First-principles data

PBEsol predicts that In4BN2As3 [Cm, monoclinic] has a lattice constant a of 6.530 Å, a lattice parameter b of 3.761 Å, a length of lattice vector c of 16.28 Å, a density of 6.058 g/cm3, an average nearest-neighbor distance of 2.174 Å and a mean nearest-neighbour distance of In of 2.304 Å.